compound & system & functional & remark & smallest eigenvalue of the static dielectric tensor & intermediate principal static relative permittivity & largest principal static dielectric constant \\
\hline
TiO2 (rutile) & (101) film at +1% biaxial strain, space group P1, the ideal rutile cell's axes, single domain at 0 K and fixed strain & GGA-PBEsol & the same calculation in r2SCAN+rVV10 missed its lab check; its symmetry isn't settled; undoped rutile TiO2 comes out much too soft & 185 & 207 & 690 \\
Al-doped rutile TiO2 with 2 Al replacing Ti and 1 O vacancy per 8 formula units & (101) film with in-plane lattice fixed to RuO2, most favorable arrangement found, P1 symmetry, in the ideal rutile frame, one domain, fixed-cell response at 0 K & r2SCAN+rVV10 with PBEsol's Born charges and ε∞ & this method missed its lab check; undoped rutile TiO2 comes out much too soft & 27.8 & 32.3 & 67.6 \\
RP Sr4Ti3O10 & (001) film at +2% biaxial strain, space group Aea2, the ideal Ruddlesden-Popper cell's axes a ≤ b, single domain at 0 K and fixed strain & LDA & the same calculation in r2SCAN+rVV10 missed its lab check; the cell is polar, so this may be a frozen ferroelectric's response & 28.5 & 87.4 & 124 \\
Al-doped rutile TiO2 with 2 Al replacing Ti and 1 O vacancy per 8 formula units & lowest arrangement found, (101) film strained 50% of the way to the lattice of SnO2, space group P1, the ideal rutile cell's axes, single domain at 0 K and fixed strain & GGA-PBEsol & the same calculation in r2SCAN+rVV10 missed its lab check; the cell is polar, so this may be a frozen ferroelectric's response; undoped rutile TiO2 comes out much too soft & 21.7 & 35.0 & 107 \\
rutile-structured TiO2 with Ti-site Ge substitution (1 in 8 f.u.) & P-1 film in (101) orientation, in-plane lattice locked to RuO2, ideal rutile coordinate system, one domain, fixed cell at 0 K & GGA-PBEsol & the same calculation in r2SCAN+rVV10 missed its lab check; undoped rutile TiO2 comes out much too soft & 100 & 132 & 179 \\
Pb-doped rutile TiO2 with 1 Pb replacing Ti and 1 O vacancy per 16 formula units & lowest-energy configuration found, relaxed at zero stress, space group Cm, ideal rutile axes a ≤ b, single domain, clamped, 0 K & LDA & the same calculation in r2SCAN+rVV10 missed its lab check; the rutile cell is partly reconstructed; the rutile cell can't hold a distortion that may lower it; the cell is polar, so this may be a frozen ferroelectric's response; undoped rutile TiO2 comes out much too soft & 78.2 & 104 & 241 \\
a (100) superlattice of rutile TiO2 and GeO2 & 5 and 1 cation planes in turn, stress-free, space group P2/m, the ideal rutile cell's axes, single domain at 0 K and fixed strain & r2SCAN+rVV10 with PBEsol's Born charges and ε∞ & this method missed its lab check; undoped rutile TiO2 comes out much too soft & 61.5 & 99.9 & 248 \\
rutile-structured TiO2 with Ti-site Si substitution (1 in 16 f.u.) & stress-free, space group Fmm2, the ideal rutile cell's axes a ≤ b, single domain at 0 K and fixed strain & GGA-PBEsol & the same calculation in r2SCAN+rVV10 missed its lab check; a very soft mode makes the permittivity uncertain along one axis; functionals disagree on whether it's polar; the cell is polar, so this may be a frozen ferroelectric's response; undoped rutile TiO2 comes out much too soft & 167 & 181 & 540 \\